{"formula": "CuRh2N2Cl2", "sg": "R3m", "case": "neutral Rh-on-Cu antisite (3-fold site), 28-atom cell", "xc": "AM05", "density of states N(E) averaged over approximately EF ± 0.4 eV [states/eV per atom]": 0.469}
{"formula": "Ni7Pt", "sg": "Fm-3m", "case": "Au_Ni center (next to 12 Ni), 14.3% Au doping", "xc": "GGA-PBE", "density of states N(E) averaged over approximately EF ± 0.4 eV [states/eV per atom]": 1.506, "near-EF spin polarization [%]": -60.27, "total magnetization of the cell [μ_B]": 3.934, "largest on-site spin moment [μ_B]": 0.613}
{"formula": "HgTi3", "sg": "Pm-3m", "case": "Ga_Hg center, 1/8 substitution", "xc": "DFT-LDA", "density of states N(E) averaged over approximately EF ± 0.4 eV [states/eV per atom]": 1.267}
{"formula": "LaNi2As2", "sg": "Cmme", "case": "Cr_Ni center (4-fold site), 1/12 substitution", "xc": "GGA-PBEsol", "density of states N(E) averaged over approximately EF ± 0.4 eV [states/eV per atom]": 0.509, "near-EF spin polarization [%]": 1.79, "total magnetization of the cell [μ_B]": 2.667, "largest on-site spin moment [μ_B]": 2.385}
{"formula": "pyrite-type PtSb2", "sg": "Pa-3", "case": "Ga substituting for Sb, 1 in 32", "xc": "GGA-PBE", "density of states N(E) averaged over approximately EF ± 0.4 eV [states/eV per atom]": 0.251}
{"formula": "ordered In0.5Al0.5As0.5Sb0.5", "sg": "P3m1", "case": "Te_Sb center, 1/9 substitution", "xc": "DFT-LDA", "remark": "doubtful", "density of states N(E) averaged over approximately EF ± 0.4 eV [states/eV per atom]": 0.134}
{"formula": "Ru2CoCuAl8", "sg": "P4/mmm", "case": "neutral N interstitial, 24-atom cell", "xc": "r²SCAN", "density of states N(E) averaged over approximately EF ± 0.4 eV [states/eV per atom]": 0.292}
{"formula": "In2NAs", "sg": "P3m1", "xc": "GGA-PBE", "density of states N(E) averaged over approximately EF ± 0.4 eV [states/eV per atom]": 0.147}
{"formula": "Ti2InC MAX phase", "case": "Ag_In center, 12.5% Ag doping", "xc": "GGA-PBEsol", "density of states N(E) averaged over approximately EF ± 0.4 eV [states/eV per atom]": 0.456}
{"formula": "VPtSe2Te2", "sg": "Pm", "xc": "PBE+D3(BJ)", "density of states N(E) averaged over approximately EF ± 0.4 eV [states/eV per atom]": 0.490, "near-EF spin polarization [%]": 44.80, "largest on-site spin moment [μ_B]": 1.098}
{"formula": "TiNbCo4", "sg": "F-43m", "case": "Hf substituting for Nb, 1 in 4", "xc": "optB88-vdW", "density of states N(E) averaged over approximately EF ± 0.4 eV [states/eV per atom]": 1.433}
{"formula": "Si2CGe", "sg": "R3m", "case": "Al_Si center (3-fold site), 1/14 substitution", "xc": "GGA-PBEsol", "remark": "doubtful", "density of states N(E) averaged over approximately EF ± 0.4 eV [states/eV per atom]": 0.214}